DFT results

Crystal & Symmetry & Case & Theory & Remark & Result \\
\hline
Li2Si2O5 & Ccc2 & - & HSE06@PBE & - & theoretical E_gap 7.2 eV \\
rhombohedral Al2Ga2As3Sb(11-20) surface & #160 & 6.2 Å slab & GGA-PBE & - & electron affinity χ 4.8 eV \\
orthorhombic Si4C3Ge & #38 & Sb substituting for Ge, substitution level 1/4 & r²SCAN & - & density of states within about 0.4 eV of the Fermi energy 0.088 states/eV per atom \\
monoclinic B3N2P & #8 & neutral missing N atom (site 3 of 4), 36 atoms per supercell, pure elements as reference & WC & doubtful: it includes the strain energy of another functional's geometry & formation enthalpy 3.4 eV \\
δ′-Ti2N(100) surface & - & 10.3 Å slab & PW91 & - & work function 2.7 eV \\
monoclinic ordered Ge0.3Si0.7 & #5 & - & GGA-PBE & - & cell length a 12.42 angstrom; lattice constant b 5.556 angstrom; length of lattice vector c 8.777 angstrom \\
Ti2CN & P-3m1 & Hf substituting for Ti, 12.5% Hf & GGA-PBEsol & - & density of states within about 0.4 eV of the Fermi energy 0.408 states/eV per atom \\
Mg2Sc & P63/mmc & (10-10) surface, 8.3 Å film & r²SCAN & - & work function 3.6 eV \\
trigonal TiZrHfN3 & #156 & - & GGA-PBEsol & - & density of states within about 0.4 eV of the Fermi energy 0.350 states/eV per atom \\
trigonal ordered Al0.5Ga0.5As(11-20) surface & #156 & 4.0 Å slab & HSE06@PBE & - & electron affinity χ 3.4 eV \\
trigonal SiH & #164 & - & r2SCAN+D3(BJ) & - & formation energy per atom 0.0 eV per atom \\
cubic ordered ZnSe0.25S0.75 & #215 & neutral Se antisite on the S site, periodic cell with 32 atoms & r²SCAN & - & theoretical largest eigenvalue gap in the neighborhood of the Fermi level 2.379 eV; theoretical energy of the lowest unoccupied state relative to the highest occupied state 2.379 eV \\
monoclinic TiNaKO3 & #15 & neutral missing Na atom, periodic cell with 36 atoms & GGA-PBEsol & - & theoretical largest eigenvalue gap in the neighborhood of the Fermi level 3.638 eV; theoretical energy of the lowest unoccupied state relative to the highest occupied state 0.038 eV \\
orthorhombic ordered NiGe0.5Si0.5(100) surface & #31 & 5.1 Å slab & GGA-PBE & - & work function 4.5 eV \\
cubic TiTa(110) surface & #221 & 4.6 Å slab & GGA-PBE & - & surface energy 1.9 J m-2 \\
KLaHf2O6 & I-42m & - & GGA-PBE & doubtful: it includes the strain energy of another functional's geometry & formation energy per atom -3.3 eV per atom \\